Crystal & Space group & Case & Functional & Remark & Formation energy E_f [eV] \\
\hline
K2HgSnSe4 & I-42m & neutral Se vacancy (V_{Se}), 32 atoms per supercell, pure elements as reference & r²SCAN & - & 1.42 \\
AlBAs2 & P1 & neutral As vacancy (site 1 of 6), 24-atom cell, from the pure elements & HSE & doubtful: it includes the strain energy of another functional's geometry & 3.14 \\
PtPdF5 & C2/c & neutral Pt antisite on the Pd site (Pt_{Pd}), 28 atoms per supercell, pure elements as reference & r²SCAN & - & 0.61 \\
V3Rh5 & Amm2 & neutral V-on-Rh antisite (site 3 of 3), 32-atom cell, Rh-rich & r²SCAN+D3(BJ)-ATM & - & 1.94 \\
Sc5NCl8 & C2/m & neutral Sc vacancy (V_{Sc}) (6-fold site), 28 atoms per supercell, pure elements as reference & PET-OMat-S (machine-learned potential) & - & 1.84 \\
SnGe & P21 & neutral Sn vacancy (site 3 of 3), 24-atom cell, Sn-rich & PET-OMat-S (machine-learned potential) & - & 1.39 \\
Hg2Zn4SeTe5 & Cm & neutral Zn vacancy (site 3 of 4), 36-atom cell, from the pure elements & LAK & doubtful: it includes the strain energy of another functional's geometry & 2.43 \\
YbZn11 & I4_1/amd & neutral Yb antisite on the Zn site (Yb_{Zn}) (site 2 of 3), supercell of 24 atoms, under ytterbium-rich conditions & GGA-PBEsol & - & 1.65 \\
Ta2Sn3Se10 & P-1 & neutral Se-on-Sn antisite (site 2 of 2), 30-atom cell, from the pure elements & PET-MAD-S 1.6 (machine-learned potential) & doubtful: it includes the strain energy of another functional's geometry & 1.82 \\
IrSn4 & C2/m & neutral Sn vacancy (V_{Sn}), supercell of 30 atoms, under iridium-rich conditions & r²SCAN & - & 0.92 \\
SrRhGeSi2 & I4mm & neutral Rh vacancy, 25-atom cell, from the pure elements & r²SCAN & - & 3.15 \\
SrScCuTe3 & P2_1/m & neutral Sr vacancy (V_{Sr}), 24 atoms per supercell, pure elements as reference & SevenNet-0 (machine-learned potential) & - & 3.42 \\
Ca3MnNiO6 & R-3c & neutral Mn-on-Ni antisite, 44-atom cell, from the pure elements & HSE & not the ground state; doubtful: it includes the strain energy of another functional's geometry & -0.95 \\
In4Al2P3As3 & Pmm2 & neutral As vacancy (V_{As}) (site 1 of 3), 24 atoms per supercell, pure elements as reference & r²SCAN & - & 3.52 \\
Ba2Au2Al6Si3 & I4mm & neutral Al vacancy (5-fold site), 26-atom cell, from the pure elements & GGA-PBEsol & - & 1.06 \\
TaCu3Zn2 & P4/mmm & neutral Cu antisite on the Ta site (Cu_{Ta}), 24 atoms per supercell, pure elements as reference & MACE-MPA-0 (machine-learned potential) & - & 0.58 \\
RuRh2Co & P4/mmm & neutral Co vacancy (V_{Co}), 32 atoms per supercell, pure elements as reference & r²SCAN & - & 1.66 \\
TiMn2O6 & P-31m & neutral interstitial O (O_{i}), 27 atoms per supercell, pure elements as reference & r²SCAN & not the ground state & 3.50 \\
SnGeTe2 & Pm & neutral Te vacancy (V_{Te}) (site 4 of 4), 32 atoms per supercell, pure elements as reference & PET-OMAD-S (machine-learned potential) & - & 1.76 \\
Pd4AuIn3 & P4/mmm & neutral Au-on-Pd antisite, 32-atom cell, from the pure elements & r²SCAN+SOC & doubtful: it includes the strain energy of another functional's geometry & 0.77 \\
HfZr3Sb2As2 & P3m1 & neutral interstitial Sb (Sb_{i}), 32 atoms per supercell, pure elements as reference & HSE & doubtful: it includes the strain energy of another functional's geometry & 4.34 \\
Ba2Pt3PdZn4 & P-4m2 & neutral interstitial H atom (H_{i}), 30 atoms per supercell, pure elements as reference & r²SCAN+SOC & doubtful: it includes the strain energy of another functional's geometry & 0.20 \\
CrZnSF5 & P1 & neutral Cr-on-Zn antisite (3-fold site), 32-atom cell, from the pure elements & r²SCAN & - & -1.09 \\
Ti4CrCN4 & R-3m & neutral N antisite on the C site (N_{C}), 40 atoms per supercell, pure elements as reference & MACE-MPA-0 (machine-learned potential) & - & -1.76 \\
Ti4GaGe7 & C2 & neutral Ge vacancy (V_{Ge}) (site 2 of 5), 48 atoms per supercell, pure elements as reference & HSE & doubtful: it includes the strain energy of another functional's geometry & 1.17 \\
Hf4RhAu & P4/mmm & neutral Rh vacancy (V_{Rh}), 24 atoms per supercell, pure elements as reference & HSE & doubtful: it includes the strain energy of another functional's geometry & 2.85 \\
Ti3Ir2Si3 & Cmcm & neutral Ti vacancy (V_{Ti}) (10-fold site), 48 atoms per supercell, pure elements as reference & r²SCAN+SOC & doubtful: it includes the strain energy of another functional's geometry & 3.19 \\
H2MnAsO5 & C2/c & neutral As antisite on the Mn site (As_{Mn}), 36 atoms per supercell, pure elements as reference & DFT-LDA & not the ground state; doubtful: it includes the strain energy of another functional's geometry & 1.71 \\
Y3Cu4Si2 & C2/m & neutral Y vacancy (V_{Y}) (site 1 of 2), 27 atoms per supercell, pure elements as reference & PET-OMat-S (machine-learned potential) & - & 3.69 \\
Ti3Ir2Zn3 & P-62m & neutral Zn antisite on the Ti site (Zn_{Ti}), 24 atoms per supercell, pure elements as reference & PET-OMAD-S (machine-learned potential) & - & 1.15 \\
Li2Cu2TeO6 & C2/m & neutral Cu antisite on the Li site (Cu_{Li}), 33 atoms per supercell, pure elements as reference & HSE & doubtful: it includes the strain energy of another functional's geometry & 3.75 \\
WMo5N3 & P3m1 & neutral Mo vacancy (V_{Mo}) (site 1 of 5), 36 atoms per supercell, pure elements as reference & PET-OMAD-S (machine-learned potential) & - & 2.81 \\